Calculated properties

We ran PBEsol on Ag$_3$SbO$_3$ (I$\bar{4}$3m) and found that its density is 7.646 g/cm³, its mean distance to the nearest neighbour is 2.163 Å, its lattice constant a is 9.499 Å and its mean distance from the Ag site to its 5 nearest neighbours is 2.444 Å.
When Sc$_2$InAlO$_6$ (P$\bar{6}$m2) is calculated with PBEsol, the density is 4.663 g/cm³, the mean distance to the nearest neighbour is 1.999 Å, the lattice constant a is 3.387 Å, the lattice constant c is 11.74 Å and the mean distance from the In site to its 5 nearest neighbours is 2.046 Å.
When CTi$_3$O$_8$ (R3m) is calculated with PBEsol, the density is 1.994 g/cm³, the mean distance to the nearest neighbour is 1.612 Å, the lattice constant a is 5.414 Å, the lattice constant c is 27.91 Å and the mean distance from the Ti site to its 4 nearest neighbours is 1.796 Å.
When AlB$_5$Sb$_6$ (Amm2) is calculated with PBE+D3(BJ), the density is 4.878 g/cm³, the mean distance to the nearest neighbour is 2.185 Å, the lattice constant a is 7.198 Å, the lattice constant b is 3.806 Å, the lattice constant c is 20.17 Å and the mean distance from the Sb site to its first shell of neighbours is 2.179 Å.
We ran PBEsol on rutile TiO2 (P42/mnm) and found that its density is 4.270 g/cm³, its mean distance to the nearest neighbour is 1.944 Å, its lattice constant a is 4.594 Å, its lattice constant c is 2.943 Å and its shortest distance from Ti to another atom is 1.944 Å. As measured, TiO2 (P42/mnm) has a density of 4.17 g/cm³ (rutile) and a = 4.6 Å (rutile).
We ran r2SCAN on HfTa$_3$C$_4$ (C2/m) and found that its density is 13.99 g/cm³, its mean distance to the nearest neighbour is 2.237 Å, its lattice constant a is 10.57 Å, its lattice constant b is 3.183 Å, its lattice constant c is 5.514 Å and its β of the conventional cell is 100.0 °.
We ran PBEsol on ordered Sc$_{0.6}$Al$_{0.4}$N (C2/m) and found that its density is 4.253 g/cm³, its mean distance to the nearest neighbour is 2.114 Å, its lattice constant a is 10.09 Å, its lattice constant b is 3.048 Å, its lattice constant c is 7.494 Å and its β of the conventional cell is 118.7 °.
When ilmenite CdSnO$_3$ is calculated with PBEsol, the density is 7.173 g/cm³, the lattice constant a is 5.475 Å, the lattice constant c is 14.94 Å and the mean distance from the Cd site to its 6 nearest neighbours is 2.335 Å. When it is measured, a = 5.453, c = 14.96 Å (ilmenite, 298 K). When CdSnO3 (perovskite type, Pnma) is measured, the density is 7.615 g/cm³ (X-ray cell volume).